First-principles data

r2SCAN-D4//ωB97X-D3(BJ) run on gas-phase ion-pair formation e⁻ + SnMe3(SMe) → SnMe2(SMe)⁺ + CH3⁻ + e⁻ (remark: not checked against measurements) finished: 0 K thermochemical threshold energy = 9.08 eV
r2SCAN+rVV10 run on a-SiO2 with a surface fluorine concentration of 4.1 at./nm², etch step (*O)2SiF2 + HF(g) + HF(g) → (*O)SiF3 + *OH + HF(g) (HF breaking the Si-O back bond, with a second HF as the proton's relay), at the Si that starts bonded to F at 1.56, F at 1.58, O at 1.60 and O at 1.61 Å, whose 1.61 Å bond breaks, 1.45 nm² cell (remark: one patch of a glass that a learned potential made; one site of one small amorphous model; the surface is metastable, as it has a lower form) finished: ZPE correction to ETS (referenced to the separated reactants) = 0.07 eV, change in zero-point energy from isolated reactants to isolated products = 0.09 eV
r2SCAN+rVV10//rev-vdW-DF2 run on rock-salt HfN (space group Fm-3m) (remark: not checked against measurements) finished: enthalpy of formation at 298 K from solid Hf and N2 gas at 1 bar (harmonic approximation) = -1.972 eV/atom
scalar-relativistic LDA run on an isolated pair of neutral Ru and Xe atoms, lowest electronic state found, relative to the separate atoms (remark: not checked against measurements) finished: E_int at R = 0.8 Å = 654.6 eV, E_int at R = 0.9 Å = 414.5 eV, E_int at R = 1 Å = 268.4 eV, E_int at R = 1.1 Å = 173.9 eV, E_int at R = 1.2 Å = 113.5 eV, E_int at R = 1.3 Å = 74.00 eV